| crystal | symmetry | system | method | remark | surface formation energy [J m-2] |
|---|---|---|---|---|---|
| ilmenite NaSbO3 | - | (0001) surface plane | r²SCAN | - | 0.35 |
| BaSrDy4O8 | Pmc21 | (001) surface plane | r²SCAN | - | 1.15 |
| CuV2Te4 | Pm | (001) surface plane | r²SCAN | - | 0.35 |
| Ni2In3 | P-3m1 | (11-20) surface plane, ISPIN = 1 | r²SCAN | - | 1.08 |
| cyclododecasulfur (S) | - | (012) surface plane | r2SCAN+rVV10 | - | 0.14 |
| Ca2Pt7HgP3 | I-4m2 | (116) surface plane | r²SCAN | - | 1.03 |
| AgCd2AlSe4 | I-42m | (101) surface plane | r²SCAN | - | 0.40 |
| inverse spinel NiGa2O4 | Imma | (001) surface plane | r2SCAN+U | - | 1.55 |
| TlEr3Te2 | Immm | (010) surface plane | r2SCAN+rVV10 | - | 0.77 |
| InO | I4/mmm | (100) surface plane | r²SCAN | - | 0.77 |
| orthorhombic YMnO3 | Pnma | (121) surface | r²SCAN | - | 1.32 |
| NdSc(PO4)2 | I-4m2 | (310) surface | r²SCAN | - | 0.81 |
| Ni2GaS3 | Cc | (010) surface plane, ISPIN = 1 | GGA-PBEsol | - | 0.56 |
| Li2SnSe3 | Cc | (010) surface plane | r²SCAN | perhaps lowered by a distortion | 0.36 |
| Sc11Nb3O24 | P1 | (12-1) surface plane | r²SCAN | - | 1.14 |
| HgGe2Sb2 | R-3m | (10-11) surface plane | r2SCAN+rVV10 | - | 0.59 |
| Pb6Se5 | C2/m | (11-2) surface plane | r2SCAN+rVV10 | - | 0.40 |
| AlGeTe | R-3m | (0001) surface plane | r²SCAN | - | 0.03 |
| Sr3P14 | P21/c | (100) surface plane | r²SCAN | - | 0.34 |
| TlWSbO6 | Ima2 | (110) surface plane | r2SCAN+rVV10 | - | 1.10 |
| Pd4AuIn3 | P4/mmm | (100) surface | r2SCAN+rVV10 | - | 1.29 |
| Sc2MgZn3 | P4/mmm | (113) surface | r²SCAN | - | 1.34 |
| Sc10Ge3Sb3 | P-62m | (10-12) surface plane | r²SCAN | - | 1.13 |
| Cs2PdAs2 | Cmcm | (130) surface plane | r2SCAN+rVV10 | may be polar | 0.44 |
| Al2Sn4O10(O2) | P-1 | (001) surface plane | r2SCAN+rVV10 | - | 0.73 |
| Ca4Co3C5 | P-1 | (01-2) surface plane | r²SCAN | - | 1.17 |
| Sc4ZrO | C2/c | (310) surface plane | r²SCAN | - | 1.44 |
| KSrNb2O6 | P4/mmm | (001) surface plane | r²SCAN | - | 0.97 |
| Sr3MgZn3 | Cmcm | (010) surface plane | r²SCAN | - | 0.58 |
| Gd5Y3O12 | I212121 | (101) surface | r²SCAN | - | 1.28 |
| HfMn6Sn6 | P6/mmm | (10-10) surface plane | r²SCAN | - | 0.99 |
| Ca4Nb2O9 | P-3c1 | (0001) surface plane | r²SCAN | - | 0.86 |